Computed values

Task: estimate the rVV10 result for ordered SnS0.5Te0.5 (Pmn21).
Answer: min. optical phonon freq. at Γ (imag. as negative) 27.73 cm^-1

Q: What does DFT-HSE06 give for V6Sn2O (P-3m1)?
A: The calculated bandgap is 0.00 eV.

Q: What does rSCAN give for CsIrS2 (P63/mmc)?
A: The heat of formation is -0.81 eV per atom.

Q: What does TM give for TiMoGe4 (F222)?
A: The atomic volume is 15.1 Å³/atom.

Task: estimate the DFT-r2SCAN result for rock salt tantalum carbide (Fm-3m) (remark: doubtful).
Answer: intrinsic resistivity at 300 K 19.9 μΩ cm
When it is measured, the resistivity is 25 μΩ cm (cubic (A1)).

Q: What does PET-MAD-S 1.6 (machine-learned potential) give for CsCdSb (P4/nmm) (remark: without LO-TO splitting)?
A: The highest-frequency Γ mode without LO–TO splitting is 135 cm^-1.

Q: What does DFT-r2SCAN give for BeZnGe2As4 (I-4) (remark: without LO-TO splitting)?
A: The highest-frequency Γ mode without LO–TO splitting is 508 cm^-1.

Q: What does PET-OMAD-S (machine-learned potential) give for CaMg2NBi (P4/mmm)?
A: The compression modulus is 71 GPa.

Task: estimate the PET-OMAD-S (machine-learned potential) result for Sr2PdPtCd6 (Amm2) (remark: without LO-TO splitting).
Answer: highest-frequency Γ mode without LO–TO splitting 175 cm^-1

Q: What does optB88-vdW give for In3Al3As2N3Sb (Cm) (remark: doubtful: it includes the strain energy of another functional's geometry)?
A: The enthalpy of mixing ΔH_mix from the Cm end members In3Al3As5Sb and In3Al3N5Sb is 155.4 meV atom⁻¹.

Q: What does vdW-DF-cx give for Mg2IrPtCu4 (I4/mmm)?
A: The heat of formation is -0.23 eV per atom.

Task: estimate the r2SCAN+SOC result for Ta2V4N3 (C2/m).
Answer: atomic volume 11.4 Å³/atom